Computed values

Formula, Space group, System, Functional, Remark, Result, observed
Zn4HfSc3, P4/mmm, -, DFT-r2SCAN, -, D(E) averaged from about 0.2 eV below to about 0.2 eV above E_F 0.752 states/eV per atom; VRH shear modulus G 51.13 GPa; modulus of elasticity (Hill average) 129.3 GPa; stiffness matrix element C11 125.8 GPa; stiffness matrix element C12 75.50 GPa; stiffness matrix element C13 72.78 GPa, -
Ag4CuNiSn2, Pm, -1% uniaxial strain along [100], DFT-PBEsol, -, D(E) averaged from about 0.2 eV below to about 0.2 eV above E_F 0.367 states/eV per atom, -
Mn3V, Pm-3m, -, DFT-r2SCAN, -, D(E) averaged from about 0.2 eV below to about 0.2 eV above E_F 1.398 states/eV per atom; mean carrier speed at the Fermi energy 3.620 10⁵ m/s, -
SnTaCa2O6, R3, -, DFT-HSE06, -, D(E) averaged from about 0.2 eV below to about 0.2 eV above E_F 0.259 states/eV per atom, -
WFeS2Se2, C2/m, -, PBEsol+SOC, -, D(E) averaged from about 0.2 eV below to about 0.2 eV above E_F 0.603 states/eV per atom; max. atomic spin moment m_s 2.245 μ_B; largest absolute orbital contribution to an atom's magnetic moment 0.061 μ_B, -
Pd2V, Immm, -, MVS, -, D(E) averaged from about 0.2 eV below to about 0.2 eV above E_F 0.823 states/eV per atom; mean carrier speed at the Fermi energy 4.065 10⁵ m/s, -
HfSc3N4, Cmmm, -, TM, -, D(E) averaged from about 0.2 eV below to about 0.2 eV above E_F 0.141 states/eV per atom, -
RhPd2Cr, P4/mmm, using the CrNi2Rh cell parameters, TM, -, D(E) averaged from about 0.2 eV below to about 0.2 eV above E_F 1.072 states/eV per atom; mean carrier speed at the Fermi energy 3.359 10⁵ m/s; spin polarization P close to the Fermi level 40.94 %; max. atomic spin moment m_s 2.142 μ_B, -
Y6C2N, C2/m, -, DFT-PBEsol, -, D(E) averaged from about 0.2 eV below to about 0.2 eV above E_F 0.906 states/eV per atom, -
ZrInN2, P4/mmm, -, r2SCAN+rVV10, -, D(E) averaged from about 0.2 eV below to about 0.2 eV above E_F 0.275 states/eV per atom; mean carrier speed at the Fermi energy 8.045 10⁵ m/s, -
Al3NiPt2, P-4m2, under 8 GPa, DFT-PBEsol, -, D(E) averaged from about 0.2 eV below to about 0.2 eV above E_F 0.478 states/eV per atom, -
In2S2Te, Immm, -, DFT (LDA), -, D(E) averaged from about 0.2 eV below to about 0.2 eV above E_F 0.320 states/eV per atom, -
Bi2NiFeZr4, Pm, -, DFT-HSE06, -, D(E) averaged from about 0.2 eV below to about 0.2 eV above E_F 0.514 states/eV per atom, -
Ni2HfSb, Fm-3m, -, DFT (LDA), -, D(E) averaged from about 0.2 eV below to about 0.2 eV above E_F 0.342 states/eV per atom; mean carrier speed at the Fermi energy 6.584 10⁵ m/s, -
WVB4, Pmmm, -, DFT-PBEsol, -, D(E) averaged from about 0.2 eV below to about 0.2 eV above E_F 0.444 states/eV per atom; VRH shear modulus G 196.7 GPa; modulus of elasticity (Hill average) 490.3 GPa; Poisson's ratio ν_H in the Hill approximation 0.247; v_L (polycrystal) 7.894 km/s; isotropic aggregate V_S 4.578 km/s, -
PbPd7P2, I4/mmm, -, DFT (LDA), doubtful, D(E) averaged from about 0.2 eV below to about 0.2 eV above E_F 0.435 states/eV per atom, -
Ni3Co, I4/mmm, using the PtNi3 cell parameters, DFT-HSE06, doubtful: the cell isn't fully relaxed, D(E) averaged from about 0.2 eV below to about 0.2 eV above E_F 0.339 states/eV per atom; spin polarization P close to the Fermi level -38.98 %; max. atomic spin moment m_s 2.349 μ_B, "unstrained Ni3Co (Fm-3m): ordered moment 1.9 μB (for Co, neutron diffraction)"
In2Sr6O, Fm-3m, +1% [111] uniaxial strain, DFT-HSE06, -, D(E) averaged from about 0.2 eV below to about 0.2 eV above E_F 1.009 states/eV per atom; strain energy per atom 0.542 meV/atom; axial stress under uniaxial loading (tensile positive) 0.530 GPa, -
Ag8Ga, I4/mmm, -, DFT-PBEsol, -, D(E) averaged from about 0.2 eV below to about 0.2 eV above E_F 0.300 states/eV per atom; VRH shear modulus G 28.80 GPa; modulus of elasticity (Hill average) 79.82 GPa; stiffness matrix element C11 173.6 GPa; stiffness matrix element C12 71.97 GPa; stiffness matrix element C13 104.3 GPa, -
D022 Pt3V, -, +1.5% (100) biaxial strain, OFR2, -, D(E) averaged from about 0.2 eV below to about 0.2 eV above E_F 0.835 states/eV per atom; mean carrier speed at the Fermi energy 3.594 10⁵ m/s; spin polarization P close to the Fermi level 36.67 %; max. atomic spin moment m_s 1.027 μ_B, "unstrained Pt3V (phase not stated): ordered moment 1 μB (for V, 1.7 K, atomically ordered)"
BiU2N2, I4/mmm, -, DFT-r2SCAN, -, D(E) averaged from about 0.2 eV below to about 0.2 eV above E_F 1.003 states/eV per atom; spin polarization P close to the Fermi level 78.55 %; max. atomic spin moment m_s 1.388 μ_B, -
CuAgNi6, C2/m, -, DFT-HSE06, -, D(E) averaged from about 0.2 eV below to about 0.2 eV above E_F 0.269 states/eV per atom; spin polarization P close to the Fermi level -17.23 %; max. atomic spin moment m_s 0.991 μ_B, -
Ge7C, Pmm2, +2% (010) biaxial strain, DFT-r2SCAN, -, D(E) averaged from about 0.2 eV below to about 0.2 eV above E_F 0.058 states/eV per atom; strain energy per atom 8.743 meV/atom; average in-plane stress (tensile positive) 3.555 GPa, -
Al2CuCo, I4/mmm, +2% [110] uniaxial strain, TM, -, D(E) averaged from about 0.2 eV below to about 0.2 eV above E_F 0.487 states/eV per atom, -